Calculated properties

| Formula | Space group | System | Method | Remark | DOS near EF (about ±0.4 eV) [states/eV per atom] |
|---|---|---|---|---|---|
| TiO | P-62m | - | r2SCAN+rVV10 | - | 0.162 |
| A15 V3Ir | Pm-3n | - | LDA | - | 0.852 |
| Si5C3Ge2 | Cm | - | PBEsol | - | 0.169 |
| WHfSTe3 | - | two-dimensional (2D) nanosheet | PBEsol | - | 0.523 |
| AuAg3In | R3m | under +1.5% of biaxial strain in the (0001) plane | r2SCAN | - | 0.302 |
| LiLaGa6 | P4/mmm | - | r2SCAN | - | 0.378 |
| rock-salt hafnium nitride | - | neutral interstitial carbon atom, periodic cell with 32 atoms | PBE | - | 0.263 |
| TiWGe2Si2 | F222 | - | PBEsol | - | 0.398 |
| RhAl3 | Pm-3m | neutral Al vacancy, 32-atom cell | PBE | - | 0.296 |
| Be4NiSi | F-43m | - | WC | doubtful | 0.234 |
| ScNb3Re2 | Cm | zirconium substitutional on scandium, 1-in-6 replacement | PBE | - | 0.585 |
| TiWMoC2 | R3m | neutral interstitial hydrogen atom, periodic cell with 35 atoms | LDA | - | 0.572 |